Computed values

Within r²SCAN+D4, VAlO4 (P3_121) is found to have a computed smallest direct gap of 4.05 eV.